Simulation summary

| compound | space group | case | method | result |
|---|---|---|---|---|
| Cu6NbWTe8 | P-4m2 | neutral Te self-interstitial, supercell size: 32 atoms | DFT-HSE06 | density of states within about 0.4 eV of the Fermi energy 0.142 states/eV per atom |
| Mg<sub>8</sub>SiGe<sub>3</sub> | Pm-3m | - | GW (G0W0@HSE06) | calculated band gap 0.5 eV |